DFT results

* TaRu₂RhAl₂ (space group P4mm): PET-OMat-S (machine-learned potential) isotropic shear modulus μ (Hill approximation) 95.38 GPa, aggregate Young's modulus Y (VRH) 247.3 GPa, single-crystal elastic constant C11 306.0 GPa, single-crystal elastic constant C12 153.6 GPa, single-crystal elastic constant C13 137.6 GPa, single-crystal elastic constant C33 353.1 GPa
* Zr₂MoRh (space group Fm3̄m): PET-OMAD-S (machine-learned potential) isotropic shear modulus μ (Hill approximation) 55.04 GPa, aggregate Young's modulus Y (VRH) 147.8 GPa, single-crystal elastic constant C11 272.0 GPa, single-crystal elastic constant C12 97.93 GPa, single-crystal elastic constant C44 40.16 GPa, polycrystalline Poisson's ratio ν (Hill average) 0.342
* PbZn₃Se₂STe (space group Cm): GGA-PBEsol isotropic shear modulus μ (Hill approximation) 17.80 GPa, aggregate Young's modulus Y (VRH) 47.27 GPa, polycrystalline Poisson's ratio ν (Hill average) 0.328, polycrystalline longitudinal sound velocity 3.409 km/s, transverse wave speed cT in a polycrystalline solid 1.727 km/s
* MoNiAs (space group P-62m): MACE-MPA-0 (machine-learned potential) isotropic shear modulus μ (Hill approximation) 67.34 GPa, aggregate Young's modulus Y (VRH) 184.9 GPa, single-crystal elastic constant C11 336.9 GPa, single-crystal elastic constant C12 198.2 GPa, single-crystal elastic constant C13 205.4 GPa, single-crystal elastic constant C33 296.2 GPa
* SrNb₂Si₂C (space group P4/mmm): MACE-MPA-0 (machine-learned potential) isotropic shear modulus μ (Hill approximation) 57.17 GPa, aggregate Young's modulus Y (VRH) 147.9 GPa, single-crystal elastic constant C11 244.2 GPa, single-crystal elastic constant C12 87.34 GPa, single-crystal elastic constant C13 65.76 GPa, single-crystal elastic constant C33 170.1 GPa
* Pt₂AuIn (space group P4/mmm): MACE-MPA-0 (machine-learned potential) isotropic shear modulus μ (Hill approximation) 46.20 GPa, aggregate Young's modulus Y (VRH) 127.1 GPa, single-crystal elastic constant C11 223.1 GPa, single-crystal elastic constant C12 143.0 GPa, single-crystal elastic constant C13 148.6 GPa, single-crystal elastic constant C33 202.5 GPa
* Mo₃Rh₅ (space group Amm2): GGA-PBEsol isotropic shear modulus μ (Hill approximation) 158.1 GPa, aggregate Young's modulus Y (VRH) 403.3 GPa, polycrystalline Poisson's ratio ν (Hill average) 0.276, polycrystalline longitudinal sound velocity 6.557 km/s, transverse wave speed cT in a polycrystalline solid 3.648 km/s, Debye temperature from elastic constants 501.6 K
* Mo₃W₂Ru (space group P4/mmm): SevenNet-0 (machine-learned potential) isotropic shear modulus μ (Hill approximation) 26.37 GPa, aggregate Young's modulus Y (VRH) 76.67 GPa, single-crystal elastic constant C11 329.9 GPa, single-crystal elastic constant C12 262.7 GPa, single-crystal elastic constant C13 249.8 GPa, single-crystal elastic constant C33 317.1 GPa
* Ta₂V₃ (space group Fmmm): MACE-MPA-0 (machine-learned potential) isotropic shear modulus μ (Hill approximation) 56.15 GPa, aggregate Young's modulus Y (VRH) 153.8 GPa, polycrystalline Poisson's ratio ν (Hill average) 0.369, polycrystalline longitudinal sound velocity 4.970 km/s, transverse wave speed cT in a polycrystalline solid 2.263 km/s, Debye temperature from elastic constants 304.0 K
* antiperovskite Sc₃InN: PET-OMAD-S (machine-learned potential) isotropic shear modulus μ (Hill approximation) 80.62 GPa, aggregate Young's modulus Y (VRH) 193.7 GPa, single-crystal elastic constant C11 215.3 GPa, single-crystal elastic constant C12 54.42 GPa, single-crystal elastic constant C44 80.75 GPa, polycrystalline Poisson's ratio ν (Hill average) 0.201
* HfZrMoCo (space group P4mm): MACE-MPA-0 (machine-learned potential) isotropic shear modulus μ (Hill approximation) 55.69 GPa, aggregate Young's modulus Y (VRH) 149.3 GPa, single-crystal elastic constant C11 269.2 GPa, single-crystal elastic constant C12 127.1 GPa, single-crystal elastic constant C13 90.66 GPa, single-crystal elastic constant C33 254.6 GPa
* In₃GaAlP₅ (space group Imm2): PET-OMAD-S (machine-learned potential) isotropic shear modulus μ (Hill approximation) 34.15 GPa, aggregate Young's modulus Y (VRH) 88.25 GPa, polycrystalline Poisson's ratio ν (Hill average) 0.292, Vickers hardness predicted by an empirical model 5.157 GPa, polycrystalline longitudinal sound velocity 5.224 km/s, transverse wave speed cT in a polycrystalline solid 2.832 km/s
* Ti₂CuAl₅ (space group Cmmm): PET-MAD-S 1.6 (machine-learned potential) isotropic shear modulus μ (Hill approximation) 70.44 GPa, aggregate Young's modulus Y (VRH) 171.9 GPa, polycrystalline Poisson's ratio ν (Hill average) 0.220, polycrystalline longitudinal sound velocity 6.900 km/s, transverse wave speed cT in a polycrystalline solid 4.134 km/s, Debye temperature from elastic constants 554.4 K
* Ca₂SnTe₃ (space group Immm): GGA-PBEsol isotropic shear modulus μ (Hill approximation) 24.24 GPa, aggregate Young's modulus Y (VRH) 61.08 GPa, polycrystalline Poisson's ratio ν (Hill average) 0.260, polycrystalline longitudinal sound velocity 3.821 km/s, transverse wave speed cT in a polycrystalline solid 2.176 km/s
* lead zirconate titanate 50/50 (space group Pm): MACE-MPA-0 (machine-learned potential) (remark: doubtful: it relaxed to a cell whose proportions differ from the given one's by over 8%) isotropic shear modulus μ (Hill approximation) 26.28 GPa, aggregate Young's modulus Y (VRH) 65.79 GPa, ω_max(Γ) of the simulation cell 749.5 cm⁻¹, mixing energy relative to PbTiO₃ and PbZrO₃ in the P21/m structure 12.53 meV atom⁻¹, polycrystalline Poisson's ratio ν (Hill average) 0.252, polycrystalline longitudinal sound velocity 3.627 km/s [experimental value: PbZr0.5Ti0.5O3 (alloy): shear modulus = 30 GPa (ceramic, sample possibly porous)]
* Ni₂VPO₇ (space group Cm): GGA-PBEsol isotropic shear modulus μ (Hill approximation) 58.59 GPa, aggregate Young's modulus Y (VRH) 154.3 GPa, largest atomic spin magnetic moment 1.543 μ_B, polycrystalline Poisson's ratio ν (Hill average) 0.317, polycrystalline longitudinal sound velocity 7.088 km/s, transverse wave speed cT in a polycrystalline solid 3.670 km/s
* Hg₂Cd₂SeTe₃ (space group Amm2): GGA-PBEsol isotropic shear modulus μ (Hill approximation) 13.79 GPa, aggregate Young's modulus Y (VRH) 37.39 GPa, polycrystalline Poisson's ratio ν (Hill average) 0.356, polycrystalline longitudinal sound velocity 2.995 km/s, transverse wave speed cT in a polycrystalline solid 1.416 km/s, Debye temperature from elastic constants 148.1 K
* half-Heusler LuNiSb (space group F4̄3m), P = 2 GPa: PET-OMAD-S (machine-learned potential) isotropic shear modulus μ (Hill approximation) 56.04 GPa, aggregate Young's modulus Y (VRH) 142.3 GPa, single-crystal elastic constant C11 206.1 GPa, single-crystal elastic constant C12 51.08 GPa, single-crystal elastic constant C44 45.00 GPa, polycrystalline Poisson's ratio ν (Hill average) 0.269
* Ge3Si2C (space group P3m1): SevenNet-0 (machine-learned potential) isotropic shear modulus μ (Hill approximation) 31.20 GPa, aggregate Young's modulus Y (VRH) 83.01 GPa, single-crystal elastic constant C11 109.6 GPa, single-crystal elastic constant C12 59.15 GPa, single-crystal elastic constant C13 60.75 GPa, single-crystal elastic constant C33 167.1 GPa
* AgBiOTe (space group P4/nmm): GGA-PBEsol isotropic shear modulus μ (Hill approximation) 34.81 GPa, aggregate Young's modulus Y (VRH) 90.55 GPa, single-crystal elastic constant C11 127.8 GPa, single-crystal elastic constant C12 64.36 GPa, single-crystal elastic constant C13 52.60 GPa, single-crystal elastic constant C33 97.14 GPa
* Cd₂Zn₅STe₆ (space group R3m): GGA-PBEsol isotropic shear modulus μ (Hill approximation) 19.78 GPa, aggregate Young's modulus Y (VRH) 52.25 GPa, single-crystal elastic constant C11 76.70 GPa, single-crystal elastic constant C12 34.05 GPa, single-crystal elastic constant C13 31.01 GPa
* Mg₄ZnSSe₄ (space group R3m): MACE-MPA-0 (machine-learned potential) isotropic shear modulus μ (Hill approximation) 19.19 GPa, aggregate Young's modulus Y (VRH) 51.07 GPa, single-crystal elastic constant C11 81.88 GPa, single-crystal elastic constant C12 37.45 GPa, single-crystal elastic constant C13 31.17 GPa, single-crystal elastic constant C33 88.47 GPa
* V5Si (space group R-3m): GGA-PBEsol isotropic shear modulus μ (Hill approximation) 82.44 GPa, aggregate Young's modulus Y (VRH) 216.7 GPa, polycrystalline Poisson's ratio ν (Hill average) 0.314, polycrystalline longitudinal sound velocity 7.123 km/s, transverse wave speed cT in a polycrystalline solid 3.707 km/s, Debye temperature from elastic constants 524.6 K
* Sr₂AuP (space group R3̄m): MACE-MPA-0 (machine-learned potential) isotropic shear modulus μ (Hill approximation) 16.35 GPa, aggregate Young's modulus Y (VRH) 42.52 GPa, single-crystal elastic constant C11 71.06 GPa, single-crystal elastic constant C12 25.57 GPa, single-crystal elastic constant C13 25.95 GPa, single-crystal elastic constant C33 38.15 GPa